[TASK] O interstitial near the o-Hf0.5Zr0.5O2(100)/a-SiO2 interface, 3.0 Å into the orthorhombic Hf0.5Zr0.5O2 from interface 2, bonded to 1 Hf + 2 Zr at charge +1, bonded to 1 Hf + 2 Zr at charge -2 (remark: one site in one model; the defect moves or rebonds away from this site; its depth differs with its charge; the same calculation in HSE06 missed its lab check): (0/-2) charge transition level above the VBM of orthorhombic Hf0.5Zr0.5O2 = 1.62 eV
[HISS] an O vacancy with added Cl near the interface of orthorhombic Hf0.5Zr0.5O2(100) on amorphous Al2O3, 0.0 Å into the amorphous Al2O3 from interface 1 (remark: one site in one model; involves a charge at which the stack's own anions bond to each other; the same calculation in HSE06 missed its lab check): (+3/+2) charge transition level above the VBM of orthorhombic Hf0.5Zr0.5O2 = 1.04 eV